First-principles data

At the HSE06+D3(BJ) level, Sr replacing Rb in RbNbOBr₄ (space group No. 5) (1-in-4 replacement) shows a substitution energy of -1.64 eV.

According to PBEsol, SrSn₂Te₃ (space group No. 71) has a lowest optical phonon at the zone centre (negative if imaginary) of 17.33 cm⁻¹.

At the r2SCAN+D3(BJ) level, the (100) surface of K2NiF4-type Ca2SiO4 (space group I4/mmm) (3.6 Å film) shows a surface energy of 1.33 J/m².

At the r2SCAN level, InGa₂Al₃P₆ (space group No. 1) shows a lattice constant a of 5.546 Å, a lattice constant b of 6.770 Å and a lattice constant c of 7.826 Å.

According to PBEsol+DMFT, La2Ru2Zn (space group Immm) has a largest lasting moment of a d shell in the paramagnet of 0.171 μB, a largest instantaneous moment of a d shell of 1.492 μB and a mass enhancement of the quasiparticles of 1.214.

According to HSE06, BaSrSnS4 (space group P21/m) has a lattice constant a of 7.082 Å, a lattice constant b of 6.991 Å, a lattice constant c of 8.561 Å, a density of 3.880 g/cm³, a mean distance to the nearest neighbour of 2.569 Å and a β of the conventional cell of 107.6 °.

According to HISS, a (010) slab of Ca₆PdAu₅ (space group No. 65) (slab thickness = 15.1 Å) has a density of states within about 0.2 eV of the Fermi level of 0.477 states/eV per atom.

According to optB88-vdW, B replacing C (next to 1 Mo and 1 W) in La₂WMoC₃ (space group No. 8) (dopant: B, 16.7%) has a density of states within about 0.4 eV of the Fermi level of 0.547 states/eV per atom.

At the LDA level, a (100) slab of ordered In₀.₄Ga₀.₆As₀.₈Sb₀.₂ (space group No. 119) (slab thickness = 8.4 Å) shows a calculated band gap of 0.48 eV.

According to PBEsol, TlNiGaF₆ (space group No. 149) has a shear modulus (Hill average) of 16.16 GPa, a Young's modulus (Hill average) of 43.12 GPa, an elastic constant C11 of 84.45 GPa, an elastic constant C12 of 43.98 GPa, an elastic constant C13 of 27.05 GPa and an elastic constant C33 of 48.42 GPa.

At the rVV10 level, VTeSe₄ (space group No. 2) shows a density of states within about 0.4 eV of the Fermi level of 0.440 states/eV per atom, a shear modulus (Hill average) of 11.76 GPa, a Young's modulus (Hill average) of 30.55 GPa and a Poisson's ratio (Hill average) of 0.298.

At the PBEsol level, the (100) surface of YHOSe (space group P21/m) (20.6 Å film) shows a surface energy of 0.52 J/m².

According to PBEsol, ZrMn6AlInSn4 (space group P-6m2) has a density of states within about 0.4 eV of the Fermi level of 0.747 states/eV per atom, a spin polarisation near the Fermi level of 1.62 %, a largest spin moment on one atom of 2.258 μB and an energy of mixing from ZrMn6AlSn5 and ZrMn6AlIn5 in the P-6m2 structure of -11.78 meV/atom.

According to PBEsol, a (112̄0) slab of Cu₂FeAlO₄ (space group No. 164) (slab thickness = 4.2 Å) (remark: doubtful) has a surface energy of 1.27 J/m².

According to HSE06, the (100) surface of YScInN3 (space group P4/nmm) (8.3 Å film) has a calculated band gap of 0.58 eV.

At the LAK level, Sr₂SbBr (space group No. 166) (remark: doubtful) shows a mean electron mass of 0.34 electron masses.